{"compound": "diamond cubic Si", "space_group": "Fd-3m", "system": "Sb on Si's site next to interstitial Si, charge 0, spin 1/2, about Cs symmetry, nucleus: Si with 4 Si at 2.33 to 2.40 Å, 3.21 Å from the atom with the most spin, mean of 2 alike", "method": "r2SCAN on HSE06 geometries", "remark": "the isotropic part lacks core polarization", "²⁹Si isotropic hyperfine coupling constant [MHz]": -24.2, "axial spin-dipolar term b of the ²⁹Si A-tensor (A∥ = a_iso + 2b) [MHz]": -1.15}
{"compound": "amorphous In-Ga-Zn oxide (In:Ga:Zn = 2:1:1)", "system": "O atom (bonded to 2 Ga and 1 Zn; 3.62 Å from the defect) at interstitial H (charge +1; as a hydroxyl; nearest metals Zn at 2.4 Å, Ga at 2.5 Å, In at 2.7 Å, Zn at 2.8 Å and Ga at 3.1 Å)", "method": "r²SCAN", "remark": "not checked against measurements; a learned potential made the glass; without the cell's charged background, about 0.2 eV higher per unit of positive charge; with the core hole its sign may differ", "initial-state ΔBE(O 1s) vs. the O mean in the defect-free film [eV]": 0.54, "O 1s BE shift (initial state only, same atom, defective minus pristine) [eV]": 0.03}
{"compound": "the gas-phase dissociative electron attachment e⁻ + IrO2Br → IrOBr + O⁻", "method": "r2SCAN-D4//ωB97X-D3(BJ)", "remark": "not checked against measurements", "thermochemical threshold Eth(0 K) [eV]": 3.85}
{"compound": "elementary step RuCl2(CO)* + * → RuCl2* + CO* on Ru(0001)", "method": "RPBE//rev-vdW-DF2", "activation energy from the adsorbed reactant [eV]": 0.00}
{"compound": "vacant O site near the boundary between non-crystalline HfO2 and non-crystalline In3GaZn2O8", "system": "z = 2.9 Å into amorphous In3GaZn2O8, with z = 0 at interface 1", "method": "r²SCAN", "remark": "one site in one model; shallow levels aren't counted; includes a wider rearrangement of the stack; a lower structure may be missing", "stable defect charge from VBM to CBM of amorphous In3GaZn2O8 [e]": 2}
{"compound": "polar orthorhombic ZrO2 whose cation sites are 3.12% Al and 3.12% Sc, with 1.56% of the O sites vacant to compensate", "system": "σ = 0, Zr30AlScO63 SQS (one configuration), lowest path found for P reversal of 32 f.u., no constraint on the path", "method": "DFT-LDA", "remark": "not checked against measurements", "polarization switching barrier [meV per formula unit]": 30.4}
{"compound": "gas-phase dissociative electron attachment e⁻ + Si(nPr)(OMe)2 → Si(nPr)(OMe) + OCH3⁻", "method": "ωB97M-V//ωB97X-D3(BJ)", "remark": "not checked against measurements", "thermochemical threshold Eth(0 K) [eV]": 1.72}
{"compound": "GaEt3 adsorbed on amorphous SiO2 with 4.1 Si-CH3 per nm²", "system": "non-dissociative adsorption, θ = 0.69 nm⁻²", "method": "r2SCAN+rVV10", "remark": "not checked against measurements; one small patch, and a learned potential made the glass", "adsorption energy (negative if bound) [eV]": -0.74}
{"compound": "reduced-density amorphous InGaZnO4 (ρ = 5.24 g cm⁻³)", "system": "Zn atom (bonded to 4 O; 3.65 Å from the defect) at interstitial H (charge -1; as H on metal; nearest metals Zn at 1.7 Å, Zn at 1.8 Å, Ga at 3.3 Å, In at 3.5 Å and In at 3.6 Å)", "method": "r²SCAN", "remark": "not checked against measurements; a learned potential made the glass; usually not the lowest form at this charge; includes a lasting rearrangement of the glass; without the cell's charged background, about 0.2 eV higher per unit of positive charge; with the core hole its sign may differ", "initial-state ΔBE(Zn 1s) vs. the Zn mean in the defect-free film [eV]": 0.35, "Zn 1s BE shift (initial state only, same atom, defective minus pristine) [eV]": 0.42}
{"compound": "the reaction W(CH3)3(CH)* → W(CH3)3* + CH* on W(110)", "method": "harmonic transition-state theory on r2SCAN+rVV10//rev-vdW-DF2", "remark": "the same calculation in rev-vdW-DF2 missed its lab check on barriers", "log₁₀ of the forward rate constant kf (s⁻¹) at 200 °C": 5.9, "log₁₀ of the forward rate constant kf (s⁻¹) at 300 °C": 7.1, "log₁₀ of the forward rate constant kf (s⁻¹) at 400 °C": 7.8, "log10 of the reverse rate constant in s⁻¹ at 300 °C, per site at unit coverages": 4.3}
{"compound": "GeCl4 on a β-Si3N4(0001) substrate with NH2 and NH areal densities of 6.0 and 6.0 nm⁻², respectively", "system": "non-dissociative adsorption, θ = 0.67 nm⁻²", "method": "r2SCAN+rVV10", "remark": "a bond of the surface opens", "surface preparation energy (distortion to the adsorption geometry) [eV]": 2.40, "molecular deformation energy on adsorption [eV]": 2.56, "adsorbate-surface interaction energy E_int at the adsorbed geometry [eV]": -5.56, "dispersion component of the adsorption energy from the nonlocal correlation functional [eV]": -0.45, "zero-point vibrational energy difference upon adsorption [eV]": 0.02, "highest-frequency harmonic mode of the adsorbate [cm^-1]": 436}
{"compound": "H2O* + O* → 2 OH* on the Si-terminated NiSi2(111) surface", "method": "rev-vdW-DF2", "remark": "not checked against measurements", "reaction energy for separately adsorbed reactants and products [eV]": -1.94}
{"compound": "the gas-phase reaction GeCl3(NHtBu) → GeCl3(NH2) + Me2C=CH2", "method": "ωB97M-V//PBE0-D3(BJ)", "remark": "not checked against measurements", "molar enthalpy of reaction, Δ_rH_m, at 298 K [kJ mol⁻¹]": 69.6, "G(products) − G(reactants) at 298 K and 1 bar [kJ mol⁻¹]": 13, "G(products) − G(reactants) at 500 K and 1 bar [kJ mol⁻¹]": -28, "G(products) − G(reactants) at 700 K and 1 bar [kJ mol⁻¹]": -68}
{"compound": "an isolated pair of neutral Cr and Re atoms", "system": "lowest electronic state found, head-on collision, by centre-of-mass energy", "method": "scalar-relativistic Hartree-Fock", "remark": "not checked against measurements; lacks spin-orbit coupling, which matters here", "minimum approach distance at an energy of 10 eV [Å]": 1.620, "minimum approach distance at an energy of 30 eV [Å]": 1.319, "minimum approach distance at an energy of 100 eV [Å]": 1.056}
{"compound": "V_O defect in the interface region of a-SiO2 on a-InGaZnO4, interface model 2", "system": "2.3 Å deep in the a-InGaZnO4 layer measured from interface 1, bonded to 1 Ga, 1 In and 1 Zn", "method": "HSE", "remark": "one site in one model; one charge is only metastable; the defect moves or rebonds away from this site; not converged with the cell's size; an unsure charge correction; a lower structure may be missing; this method missed its lab check; includes rebonding", "E − EV of amorphous InGaZnO4 for the vertical +1 → +2 transition [eV]": 1.01, "ΔQ between the relaxed geometries of charge states +2 and +1 [amu^½ Å]": 28.2}
{"compound": "PtAl", "space_group": "No. 198", "system": "freestanding 1.71-nm-thick (100)-oriented thin film, 14 atomic layers, both surfaces Al/Pt-terminated and cut 0.92 Å above the next Al/Pt plane, T = 300 K, transport along the higher-conductivity in-plane <100> direction", "method": "PBEsol on rescaled r2SCAN geometries", "remark": "not checked against measurements", "ballistic-limit G/W (chemical potential shift Δμ = -0.2 eV) [G₀/nm]": 5.43, "ballistic-limit G/W (chemical potential shift Δμ = -0.1 eV) [G₀/nm]": 4.51, "ballistic-limit G/W (chemical potential shift Δμ = +0.1 eV) [G₀/nm]": 5.76, "ballistic-limit G/W (chemical potential shift Δμ = +0.2 eV) [G₀/nm]": 6.21}